crystal; system; method; largest C–Si–N bond angle [deg]; smallest angle subtended at silicon by its carbon and oxygen neighbours [deg]; largest C–Si–O bond angle [deg]; angle N-Si-O [deg]
gaseous SiMe3(dmae)⁺; doublet, cation of: (2-dimethylaminoethoxy)trimethylsilane; ωB97X-D3(BJ); 115; 104; 108; 6